Calculated properties

* La+Ta co-substituted ZrO2 with the tetragonal P42/nmc structure (cation-site fractions: 6.25% La, 6.25% Ta), stress-free, one quasi-random Zr28La2Ta2O64 cell: r²SCAN+rVV10 (remark: this method missed its lab check) tr(ε^S)/3 (static, relative) 47.9, minimum principal value of the static relative permittivity tensor at fixed strain 21.7, intermediate principal low-frequency dielectric constant at constant strain, ionic plus electronic 56.8, highest principal static relative permittivity at constant strain 65.2
* anatase cell of 16 TiO2 units in which beryllium replaces 1 of the titanium atoms and fluorine replaces 2 of the oxygen atoms, lowest arrangement found, stress-free, space group P1, the ideal anatase cell's axes a ≤ b, single domain at 0 K and fixed strain: r²SCAN+rVV10 with PBEsol's Born charges and ε∞ (remark: this method missed its lab check; the cell is polar, so this may be a frozen ferroelectric's response) ⟨ε_s⟩ 43.2, static relative permittivity along the a axis 49.6, static permittivity ε_b 55.4, static dielectric constant along c 24.5
* Ba-doped SrTiO3 perovskite (4 Ba replacing Sr per 8 f.u.), one quasi-random cell, (001) film at -3% biaxial strain, space group P42mc, pseudocubic axes a ≤ b, single domain at 0 K and fixed strain: PBEsol (remark: the same calculation in r2SCAN+rVV10 missed its lab check; for one orientation of the dopants; the cell is polar, so this may be a frozen ferroelectric's response; omits the quantum motion that keeps real SrTiO3 non-polar) ⟨ε_s⟩ 49.1, static out-of-plane permittivity 23.0, static relative permittivity along the a axis 62.1, static permittivity ε_b 62.1, static dielectric constant along c 23.0
* Hf-doped SrTiO3 perovskite (1 Hf replacing Ti per 8 f.u.), stress-free, space group R3, pseudocubic axes a ≤ b ≤ c, single domain at 0 K and fixed strain: PBEsol (remark: the same calculation in r2SCAN+rVV10 missed its lab check; the cell is polar, so this may be a frozen ferroelectric's response; omits the quantum motion that keeps real SrTiO3 non-polar) ⟨ε_s⟩ 93.6, static relative permittivity along the a axis 93.6, static permittivity ε_b 93.6, static dielectric constant along c 93.6
* superlattice of alternating (001) layers of anatase TiO2 and SiO2, 3 and 1 cation planes in turn, stress-free, space group C2, the ideal anatase cell's axes a ≤ b, single domain at 0 K and fixed strain: r²SCAN+rVV10 with PBEsol's Born charges and ε∞ (remark: this method missed its lab check) ⟨ε_s⟩ 19.0, out-of-plane static dielectric constant 14.5, static relative permittivity along the a axis 21.2, static permittivity ε_b 21.2, static dielectric constant along c 14.7
* polar orthorhombic (Pca21) ZrO2 with Ca on 3.12% of the cation sites, compensating vacancies on 1.56% of the O sites and uncompensated vacancies on 3.12% of the O sites, stress-free, one quasi-random Zr31CaO61 cell: HSE06 (remark: not checked against measurements) tr(ε^S)/3 (static, relative) 25.5, average high-frequency dielectric constant ε_∞ 4.97, static dielectric constant for E ∥ a (long axis), clamped cell 21.2, static dielectric constant along b at fixed strain 26.2, static relative permittivity ε_r along the polar c-axis at constant strain 29.2
* tetragonal P42/nmc phase of Hf0.5Zr0.5O2 with Gd (6.25% of cation sites) and Ce (3.12% of cation sites), charge-balanced by vacancies on 1.56% of the O sublattice, stress-free, one quasi-random Zr15Hf14Gd2CeO63 cell: r2SCAN (remark: the same calculation in r2SCAN+rVV10 missed its lab check; the tetragonal cell is distorted, and is tetragonal only on average) tr(ε^S)/3 (static, relative) 45.9, minimum principal value of the static relative permittivity tensor at fixed strain 22.2, intermediate principal low-frequency dielectric constant at constant strain, ionic plus electronic 49.7, highest principal static relative permittivity at constant strain 65.7
* Dy-substituted m-phase Hf0.5Zr0.5O2 (P21/c) with a Dy cation fraction of 6.25% and a compensating O-vacancy fraction of 1.56%, stress-free, one quasi-random Hf15Zr15Dy2O63 cell: HSE06 tr(ε^S)/3 (static, relative) 17.9, minimum principal value of the static relative permittivity tensor at fixed strain 15.5, intermediate principal low-frequency dielectric constant at constant strain, ionic plus electronic 18.3, highest principal static relative permittivity at constant strain 19.8